Calculated properties

formula & system & functional & remark & result \\
\hline
Si (001) (2×1 phase, H-capped elsewhere) & band of the bend of SiH bonded to Cl and two Si (the higher in wavenumber of 2 such; one mode per cell) at the reacting site before the step Cl* + H* → HCl(g) (with one atom from each of two neighbouring top atoms that aren't dimerised (SiH-Cl and GeH-H); each site atom also has an outer H), cell area 2.4 nm² & rev-vdW-DF2 & - & ω_harm 737 cm^-1 \\
the Si adatom on Ca/Si-terminated CrB-type CaSi(001) & ideal cut & PBEsol + transition-state theory with r2SCAN vibrations & the same calculation in r2SCAN missed its lab check on pure metals' adatoms; a lower path may exist; this ideal face wouldn't be stable in equilibrium & base-10 logarithm of the defect diffusion coefficient (cm²/s) across [100] at 300 °C -15.6 \\
HBr adsorbed on Mo(111) & - & r2SCAN+rVV10//rev-vdW-DF2 & the same calculation in rev-vdW-DF2 missed its lab check & adsorption energy E_ads (negative = bound) -0.51 eV \\
gas-phase dissociation ZnMe2(py)⁺ → ZnMe2 + pyridine⁺ & py: pyridine & ωB97M-V//ωB97X-D3(BJ) & not checked against measurements & dissociation energy at 0 K 2.07 eV \\
amorphous Ga2O3 & Ga atom (bonded to 4 O; 3.79 Å from the defect) at an O vacancy (charge 0; the missing O was bonded to 3 Ga; nearest metals Ga at 1.4 Å, Ga at 1.5 Å, Ga at 2.3 Å, Ga at 3.2 Å and Ga at 3.6 Å) & HSE06 on r2SCAN geometries & such values missed their lab check; a learned potential made the glass & C_Q(⁷¹Ga) 19.2 MHz \\
P21/c monoclinic ZrO2 with cation-site La (6.25%) and anion-site H (3.12%) & no applied stress, one SQS realization with cell contents Zr30La2O62H2 & DFT-HSE06 & not checked against measurements & shortest axis of the pseudocubic unit cell 5.179 Å; length of the middle pseudocubic axis 5.228 Å; length of the longest pseudocubic cell edge 5.342 Å \\
amorphous indium gallium zinc oxide with an atomic ratio of In:Ga:Zn = 2:1:2 & In atom (bonded to 5 O; 3.50 Å from the defect) at an O vacancy holding one H (charge -1; as H on metal; the missing O was bonded to 2 In, 1 Ga and 1 Zn; nearest metals Zn at 1.9 Å, In at 2.0 Å, In at 2.5 Å, Ga at 2.6 Å and Zn at 3.2 Å) & DFT-r2SCAN & not checked against measurements; a learned potential made the glass; metals trap two of the electrons, and in HSE06 such forms are almost never as stable as charge +1; without the cell's charged background, about 0.2 eV higher per unit of positive charge; with the core hole its sign may differ & initial-state contribution to the In 1s binding energy shift from the average over In atoms in the defect-free film 0.20 eV; In 1s binding energy shift without final-state effects, relative to the same atom in the absence of the defect 0.21 eV \\
Be/Hf co-substituted wurtzite GaN with cation-site fractions of 25% Be and 25% Hf & fully relaxed, single Ga24Be12Hf12N48 SQS, single domain & r2SCAN+rVV10 & not checked against measurements & C11 269 GPa; C12 135 GPa; C13 119 GPa; C33 258 GPa; C44 89 GPa \\